Q: What does PET-OMat-S (machine-learned potential) give for the Hf-Ni compound Hf₄Ni in Ibam (remark: without LO-TO splitting)?
A: The highest Γ-point phonon frequency is 235 cm⁻¹.

Q: What does PET-OMAD-S (machine-learned potential) give for tungsten niobium carbide (W₂Nb₃C₅) in R3̄m (remark: without LO-TO splitting)?
A: The highest Γ-point phonon frequency is 692 cm⁻¹.

Task: estimate the SevenNet-l3i5 (machine-learned potential) result for La2FeRhO6 in R-3 (remark: without LO-TO splitting).
Answer: highest Γ-point phonon frequency 612 cm⁻¹

Q: What does PBEsol+D3(BJ) give for alpha-UCdO₄ (remark: without LO-TO splitting)?
A: The highest Γ-point phonon frequency is 652 cm⁻¹.

Q: What does LDA give for CSe₂ in P4₂/mnm (at 3 GPa) (remark: without LO-TO splitting)?
A: The highest Γ-point phonon frequency is 1298 cm⁻¹.

Q: What does GGA-PBEsol give for WPd2Au in R-3m (remark: without LO-TO splitting)?
A: The highest Γ-point phonon frequency is 206 cm⁻¹.

Q: What does PET-MAD-S 1.6 (machine-learned potential) give for barium platinum palladium phosphide (Ba₂Pt₂Pd₂P₃) in I4̄m2 (remark: without LO-TO splitting)?
A: The highest Γ-point phonon frequency is 303 cm⁻¹.

Q: What does SevenNet-l3i5 (machine-learned potential) give for Cs2KCrBrCl5 in I4mm (remark: without LO-TO splitting)?
A: The highest Γ-point phonon frequency is 294 cm⁻¹.

Q: What does SevenNet-l3i5 (machine-learned potential) give for Ni2CoAl5 in Imm2 (remark: without LO-TO splitting)?
A: The highest Γ-point phonon frequency is 434 cm⁻¹.

Task: estimate the r²SCAN+D3(BJ) result for C₆Cl₂N₂S₄ in P2₁/c (at 8 GPa) (remark: without LO-TO splitting).
Answer: highest Γ-point phonon frequency 1597 cm⁻¹

Task: estimate the BEEF-vdW result for InGa₃AsBi₃ in Amm2 (remark: without LO-TO splitting).
Answer: highest Γ-point phonon frequency 190 cm⁻¹

Q: What does r²SCAN give for MgCd₅Se₂Te₄ in P3m1 (remark: without LO-TO splitting)?
A: The highest Γ-point phonon frequency is 272 cm⁻¹.

Q: What does HSE06 give for Hf₂Cu₂AlSiAs₂ in P4̄m2 (remark: without LO-TO splitting)?
A: The highest Γ-point phonon frequency is 343 cm⁻¹.

Q: What does SevenNet-l3i5 (machine-learned potential) give for the Ta-Mn-Rh compound TaMnRh₆ in P4/mmm (remark: without LO-TO splitting)?
A: The highest Γ-point phonon frequency is 211 cm⁻¹.

Task: estimate the PET-OMat-S+D3(BJ) (machine-learned potential) result for potassium gold copper telluride (K₂AuCuTe₂) in C2/m (remark: without LO-TO splitting).
Answer: highest Γ-point phonon frequency 265 cm⁻¹

Q: What does r²SCAN+rVV10 give for C₂₄H₁₀F₂₄N₁₀Ir₂ in P1̄ (remark: without LO-TO splitting)?
A: The highest Γ-point phonon frequency is 3295 cm⁻¹.